Calculated properties

CoGeTe3 (R-3)
functional: r2SCAN+rVV10
pressure coefficient of the band gap dE_g/dP: -245 meV/GPa
calculated dE_g/d ln V: 6.47 eV
calculated rate of change of the minimum vertical gap with the natural logarithm of volume: 3.37 eV
bulk modulus: 26.4 GPa

Ca5YbO6 (C2/m)
functional: r2SCAN meta-GGA
n(Yb 5d) per atom summed over filled states: 1.0
Yb 5d-band center vs. E$_F$ (occupied states): -5.64 eV
n(Yb 4f) per atom summed over filled states: 13.8
Yb 4f-band center vs. E$_F$ (occupied states): -0.08 eV
n(O 2p) per atom summed over filled states: 5.3
O 2p-band center vs. E$_F$ (occupied states): -5.28 eV

Au$_2$Sb$_3$ (R$\bar{3}$m)
functional: r2SCAN+rVV10
formation energy from the elements: 0.0 eV atom⁻¹

HgCs$_2$Te (Fm$\bar{3}$m)
functional: r2SCAN+rVV10 shifted to the HSE06 gap
n$_∞$: 2.39
optical permittivity ε$_{opt}$: 5.71
refractive index at 589 nm: 2.80
photon energy at which the direct absorption coefficient reaches 1 μm⁻¹: 2.68 eV
calculated onset energy in excess of the band gap E$_g$: 0.25 eV
photon energy at which the direct absorption coefficient reaches 10 μm⁻¹: 2.69 eV

FeYGe$_2$O$_7$ (C2/m)
functional: r2SCAN+U
net magnetic moment μ: 0.0 μB per atom

BaCaSn4 (F-43m)
functional: r2SCAN meta-GGA
calculated band gap including spin-orbit coupling: 0.00 eV

Al$_2$ZrB$_6$ (P6/mmm)
functional: r2SCAN meta-GGA
volume per atom: 9 Å3/atom

BaCe4S8 (C2/m)
functional: r2SCAN+rVV10
formation energy from the elements: -2.2 eV atom⁻¹